triclinic TiCoYI7 [P-1] by r2SCAN+U+rVV10 -> volumetric mass density 4.96 g/cm3
YMnC2 [Amm2] by DFT (r2SCAN) -> volumetric mass density 5.45 g/cm3, decomposition energy ΔEd (compound minus competing phases) -16 meV/atom, cohesive energy (E_coh) 6.00 eV atom⁻¹, density of states at the Fermi level 0.30 per eV per atom
trigonal Sn2In2S5 [P-3m1] by r2SCAN+rVV10 -> volumetric mass density 4.70 g/cm3, decomposition energy ΔEd (compound minus competing phases) 76 meV/atom, cohesive energy (E_coh) 3.65 eV atom⁻¹, density of states at the Fermi level 0.19 per eV per atom
Cu3WO5 [Pm] by r2SCAN+U -> volumetric mass density 6.53 g/cm3, decomposition energy ΔEd (compound minus competing phases) 49 meV/atom
hexagonal SiP2O7 [P63/m] by DFT (r2SCAN) -> volumetric mass density 2.89 g/cm3, decomposition energy ΔEd (compound minus competing phases) 6 meV/atom, cohesive energy (E_coh) 5.63 eV atom⁻¹ [experimental value: SiP2O7 (AIII, monoclinic, P21/c): density 3.046 g/cm³ (single crystal, X-ray density, X-ray diffraction)]
monoclinic InCoBaO4 [C2/c] by r2SCAN+U -> volumetric mass density 6.26 g/cm3
triclinic NbCu3O4 [P1] by DFT (r2SCAN) -> volumetric mass density 5.46 g/cm3, decomposition energy ΔEd (compound minus competing phases) 160 meV/atom, cohesive energy (E_coh) 5.08 eV atom⁻¹
monoclinic TiRhInO5 [Cc] by DFT (r2SCAN) -> volumetric mass density 6.22 g/cm3, decomposition energy ΔEd (compound minus competing phases) 55 meV/atom, cohesive energy (E_coh) 5.39 eV atom⁻¹
orthorhombic Pt2TaB [Cmcm], treated as non-magnetic by DFT (r2SCAN) -> volumetric mass density 17.84 g/cm3, cohesive energy (E_coh) 6.93 eV atom⁻¹, density of states at the Fermi level 0.244 per eV per atom
monoclinic Bi2Te3 [C2/m], treated as non-magnetic by r2SCAN+rVV10 -> volumetric mass density 7.55 g/cm3, cohesive energy (E_coh) 2.77 eV atom⁻¹ [experimental value: Bi2Te3 (R-3m): cohesive energy 2.34 eV per atom (heats of formation); Bi2Te3 (trigonal, R-3m): density 7.86 g/cm³]
trigonal ZnAt2 [P-3m1] by DFT (r2SCAN) -> volumetric mass density 7.33 g/cm3, decomposition energy ΔEd (compound minus competing phases) 124 meV/atom
ScRe3Fe8Be4 [Pm-3m] by DFT (r2SCAN) -> volumetric mass density 9.41 g/cm3, decomposition energy ΔEd (compound minus competing phases) 299 meV/atom, cohesive energy (E_coh) 4.85 eV atom⁻¹, density of states at the Fermi level 0.43 per eV per atom
trigonal GaFe3Zn7Ag7O3F27 [P3] by DFT (r2SCAN) -> volumetric mass density 5.57 g/cm3, decomposition energy ΔEd (compound minus competing phases) 29 meV/atom, cohesive energy (E_coh) 3.75 eV atom⁻¹
chalcopyrite AlInAs2 by DFT (r2SCAN) -> volumetric mass density 4.76 g/cm3, decomposition energy ΔEd (compound minus competing phases) 2 meV/atom, cohesive energy (E_coh) 3.44 eV atom⁻¹
trigonal Ti2Zr2Fe3Li2Na3O15 [P3] by DFT (r2SCAN) -> volumetric mass density 4.19 g/cm3, decomposition energy ΔEd (compound minus competing phases) 85 meV/atom, cohesive energy (E_coh) 5.66 eV atom⁻¹
triclinic RuCaO5 [P1] by DFT (r2SCAN) -> volumetric mass density 3.53 g/cm3, decomposition energy ΔEd (compound minus competing phases) 87 meV/atom, cohesive energy (E_coh) 4.70 eV atom⁻¹
orthorhombic HfAg2SiO5 [Cmcm] by DFT (r2SCAN) -> volumetric mass density 7.21 g/cm3, decomposition energy ΔEd (compound minus competing phases) 75 meV/atom, cohesive energy (E_coh) 5.72 eV atom⁻¹
ZrSeF2 [P2/m] by r2SCAN+rVV10 -> volumetric mass density 5.02 g/cm3, decomposition energy ΔEd (compound minus competing phases) 77 meV/atom, cohesive energy (E_coh) 5.68 eV atom⁻¹
Ga [R-3m], no spin by DFT (r2SCAN) -> volumetric mass density 6.05 g/cm3, cohesive energy (E_coh) 2.76 eV atom⁻¹, density of states at the Fermi level 0.357 per eV per atom [experimental value: Ga (Cmce): density 5.9 g/cm³ (298 K, rounded value), cohesive energy 2.78 eV per atom (0 K)]
trigonal Mo4MnCoNiB7N7Se2S6Cl6 [P-3] by r2SCAN+rVV10 -> volumetric mass density 3.78 g/cm3, decomposition energy ΔEd (compound minus competing phases) 30 meV/atom, cohesive energy (E_coh) 5.38 eV atom⁻¹
cubic AuCaSb [F-43m] by r2SCAN+rVV10 -> volumetric mass density 7.81 g/cm3, decomposition energy ΔEd (compound minus competing phases) 13 meV/atom, cohesive energy (E_coh) 3.84 eV atom⁻¹, density of states at the Fermi level 0.01 per eV per atom
cubic Ca2Sb2O7 [Fd-3m] by DFT (r2SCAN) -> volumetric mass density 5.23 g/cm3, decomposition energy ΔEd (compound minus competing phases) 27 meV/atom, cohesive energy (E_coh) 4.98 eV atom⁻¹
monoclinic AuHgBr3 [Cm] by r2SCAN+rVV10 -> volumetric mass density 7.20 g/cm3, decomposition energy ΔEd (compound minus competing phases) 78 meV/atom, cohesive energy (E_coh) 2.09 eV atom⁻¹
tetragonal CoBiBa2O6 [I4/mmm] by DFT (r2SCAN) -> volumetric mass density 7.51 g/cm3, decomposition energy ΔEd (compound minus competing phases) 72 meV/atom, cohesive energy (E_coh) 4.76 eV atom⁻¹